Q: What does rev-vdW-DF2//r2SCAN+rVV10 give for the reaction O-H* + CoCp(CO)2 → O-Co(CO)2* + CpH (CoCp(CO)2 = dicarbonyl(cyclopentadienyl)cobalt) on a-HfO2 with an OH site density of 6.7 sites/nm² (1.19 nm² cell) (remark: not checked against measurements; one patch of a glass that a learned potential made; other bonds change too)?
A: The reaction energy (from the separated reactants to the adsorbed products) is 0.47 eV, the reaction energy (from the separated reactants to the separated products) is 0.69 eV and the desorption energy of the gaseous product is 0.22 eV.

Task: estimate the r2SCAN+rVV10 result for the reaction O-H* + Ru(C6H6)(chd) → O-Ru(chd)(C6H6·H)* (Ru(C6H6)(chd) = (benzene)(1,3-cyclohexadiene)ruthenium) on TiN(111), with a full layer of O in the places of the next N, and H on one O in three (0.93 nm² cell) (remark: not checked against measurements).
Answer: reaction energy (from the separated reactants to the adsorbed products) 0.70 eV

Task: estimate the optB88-vdW//r2SCAN+rVV10 result for the reaction [C7H5O2]* + MoO2Cl2 → Cl* + [C7H5O2]MoO2Cl at a full inhibitor layer of benzoic acid (bound by PhCOOH + OH* → C7H5O2* + H2O; 3.4 per nm²), less one molecule per cell, on a-SiO2 with an OH site density of 4.1 sites/nm² (1.45 nm² cell) (remark: not checked against measurements; one patch of a glass that a learned potential made; the slab has a lower form).
Answer: reaction energy (from the separated reactants to the separated products) 0.89 eV

Q: What does r2SCAN+rVV10 give for the reaction HfCp2Me2 → Hf(C5H5)2Me* + Me* (HfCp2Me2 = bis(cyclopentadienyl)dimethylhafnium) at a full inhibitor layer of pyridine (bound by pyridine → C5H4N* + ½ H2; 4.7 per nm²), less one molecule per cell, on pristine Cu(111) (1.48 nm² cell) (remark: not checked against measurements)?
A: The reaction energy (from the separated reactants to the adsorbed products) is 0.18 eV.

Task: estimate the rev-vdW-DF2//r2SCAN+rVV10 result for the reaction [C2H5O]* + Ru(tmm)(CO)3 → [C2H5O]Ru(tmm)(CO)2* + CO (Ru(tmm)(CO)3 = tricarbonyl(trimethylenemethane)ruthenium) at a full inhibitor layer of ethanol (bound by EtOH + OH* → C2H5O* + H2O; 3.4 per nm²) on amorphous MoO3 with an OH density of 4.1 nm⁻², as a model of native Mo oxide (1.46 nm² cell) (remark: not checked against measurements; a structure isn't fully relaxed; one patch of a glass that a learned potential made).
Answer: reaction energy (from the separated reactants to the adsorbed products) 1.23 eV

Q: What does rev-vdW-DF2//r2SCAN+rVV10 give for the reaction Si(NCO)4 → Si(NCO)3* + NCO* at a full inhibitor layer of butanethiol (bound by BuSH → C4H9S* + ½ H2; 5.9 per nm²) on pristine Mo(110) (1.54 nm² cell) (remark: not checked against measurements; the inhibitors move aside, over an unknown barrier)?
A: The reaction energy (from the separated reactants to the adsorbed products) is 0.10 eV.

Q: What does rev-vdW-DF2//r2SCAN+rVV10 give for the reaction N-H* + Hf(NEtMe)4 → N-Hf(NEtMe)3* + HNEtMe (Hf(NEtMe)4 = tetrakis(ethylmethylamido)hafnium) on (2×1)-reconstructed Si(100) with each dimer capped by one NH2 and one H (NH2 groups all on the same side of the row) (1.18 nm² cell) (remark: not checked against measurements)?
A: The reaction energy (from the separated reactants to the adsorbed products) is -1.12 eV, the reaction energy (from the separated reactants to the separated products) is -0.54 eV and the desorption energy of the gaseous product is 0.58 eV.

Task: estimate the r2SCAN+rVV10 result for the reaction [C8H17S]* + Ru(tmm)(CO)3 → [C8H17S]Ru(tmm)(CO)2* + CO (Ru(tmm)(CO)3 = tricarbonyl(trimethylenemethane)ruthenium) at a full inhibitor layer of 1-octanethiol (bound by OctSH → C8H17S* + ½ H2; 5.7 per nm²), less one molecule per cell, on pristine Ru(0001) (1.57 nm² cell) (remark: not checked against measurements; the reference layer relaxed to a lower form).
Answer: reaction energy (from the separated reactants to the separated products) 0.40 eV

Q: What does optB88-vdW//r2SCAN+rVV10 give for the reaction Si(OH)(OtBu)3 → Si(OtBu)3* + OH* (Si(OH)(OtBu)3 = tris(tert-butoxy)(hydroxy)silane) at a full inhibitor layer of (dimethylamino)trimethylsilane (bound by SiMe3(NMe2) → SiC5H14N* + ½ H2; 2.0 per nm²) on bare W(110) (1.48 nm² cell) (remark: not checked against measurements; a product has no bond to the surface, and might desorb; other bonds change too)?
A: The reaction energy (from the separated reactants to the adsorbed products) is -0.85 eV.